Computed values

| Formula | Symmetry | Theory | Remark | Result |
|---|---|---|---|---|
| C15H18ClF2NO | C2, monoclinic | HSE | - | calculated Eg^dir 5.08 eV; calculated band gap in the presence of spin-orbit coupling 5.03 eV |
| In2GeIBrCl2 | I4mm, tetragonal | HSE | - | calculated Eg^dir 1.91 eV; calculated band gap in the presence of spin-orbit coupling 1.85 eV; calculated min. direct gap (incl. SOC) 1.85 eV |
| Na2ZnRh2O6 | C2/m | HSE | - | calculated Eg^dir 1.43 eV |
| Sb3O2S3 | I4/mmm, tetragonal | HSE | - | calculated Eg^dir 0.42 eV; calculated band gap in the presence of spin-orbit coupling 0.26 eV; calculated min. direct gap (incl. SOC) 0.26 eV |
| InKFr2Sb2 | Ibam, orthorhombic | r2SCAN+rVV10 | - | calculated Eg^dir 1.07 eV; calculated band gap in the presence of spin-orbit coupling 0.83 eV; calculated min. direct gap (incl. SOC) 0.92 eV |
| Pd3Rb2Se4 | Fmmm, orthorhombic | HSE | - | calculated Eg^dir 1.82 eV; calculated band gap in the presence of spin-orbit coupling 1.55 eV |
| CdCa2O3 | Immm, orthorhombic | HSE | - | calculated Eg^dir 4.10 eV; calculated band gap in the presence of spin-orbit coupling 3.56 eV |
| C17H16O4 | P1, triclinic | HSE | - | calculated Eg^dir 4.12 eV; calculated band gap in the presence of spin-orbit coupling 3.98 eV |
| C30H18N4O6 | P1, triclinic | HSE | - | calculated Eg^dir 2.68 eV; calculated band gap in the presence of spin-orbit coupling 2.64 eV |
| Ba3Cu2Fe2O5Se2 | I4/mmm | HSE | - | calculated Eg^dir 1.49 eV |
| double perovskite YNaCs2F6 | - | HSE | - | calculated Eg^dir 9.30 eV; calculated band gap in the presence of spin-orbit coupling 9.28 eV |
| UNaBr6 | C2/c, monoclinic | HSE | - | calculated Eg^dir 2.98 eV |
| ZnNi2AsO6 | P1 | r2SCAN+U | - | calculated Eg^dir 0.79 eV |
| ReAgCl4 | P-1, triclinic | HSE | - | calculated Eg^dir 2.56 eV |
| ScNaAs2O7 | C2, monoclinic | HSE | - | calculated Eg^dir 5.90 eV; calculated band gap in the presence of spin-orbit coupling 5.86 eV |
| TbBaNaCl6 | P-31c, trigonal | HSE | 4f levels left out | calculated Eg^dir 6.76 eV |